Calculated properties

r2SCAN gives Cs3Au3Sb2 (R-3m, No. 166) (temperature: 600, carriers: holes, doping: 19) a relative contribution of polar optical phonons to hole scattering in the pure crystal at 600 K of 92 %, a hole deformation potential Ξh of 0.8 eV and a high-frequency dielectric constant ε∞ used in the AMSET calculation of 7.3.